First-principles data

Compound & Space group & Case & Functional & Remark & Result \\
\hline
BiSb7O12 & P1 & - & DFT (PBEsol) & - & enthalpy of formation -1.36 eV atom⁻¹ \\
CoMoP2 & P63/mmc & - & WC & doubtful & mean density of states in a window of roughly ±0.2 eV centred on E_F 0.474 states/eV per atom \\
Cs2KCrBr6(110) surface & Fm-3m & 15.7-Å-thick slab & r2SCAN meta-GGA & - & surface energy σ 0.18 J m⁻² \\
potassium tetrafluoroargentate(III) & I4/mcm & mercury on the silver site, 1 of 4 replaced & HSE06 hybrid DFT & - & calculated largest spacing between adjacent energy levels near the Fermi level 2.869 eV; calculated E_LUMO − E_HOMO 2.259 eV; total spin magnetic moment of the cell 1 μ_B; largest local spin magnetic moment μ_spin 0.372 μ_B \\
TiRhPdGa & I-4m2 & In substituting for Ga, 1 in 8 & HSE12s & - & mean density of states in a window of roughly ±0.4 eV centred on E_F 0.236 states/eV per atom \\
ZnCrAlS4 & Imma & silicon on the aluminum site, 1 of 4 replaced & MACE-MPA-0 (machine-learned potential) & - & substitution energy E_sub 1.82 eV \\
TaWCo4(10-10) surface & P-3m1 & 8.1-Å-thick slab & AM05 & doubtful: it includes the strain energy of another functional's geometry & surface energy σ 3.46 J m⁻² \\
MnRuNiGa(110) surface & F-43m & 4.1-Å-thick slab & DFT (PBEsol) & - & net spin moment 0.86 μB/atom \\
Ti4V3C2N5 & P-1 & neutral titanium vacancy (site 1 of 2), 28-atom simulation cell, with respect to the elemental phases & r2SCAN meta-GGA & - & defect formation energy 3.79 eV \\
Y3Sb2S & P-3m1 & - & MVS & - & mean density of states in a window of roughly ±0.2 eV centred on E_F 0.265 states/eV per atom \\
Co4Pt5Ni4(101) surface & I4/m & 10.2-Å-thick slab & DFT (PBEsol) & - & net spin moment 0.94 μB/atom \\
MgScNiCu & F-43m & - & HSE06 hybrid DFT & - & mean density of states in a window of roughly ±0.2 eV centred on E_F 0.545 states/eV per atom; mean Fermi speed 6.578 10⁵ m/s \\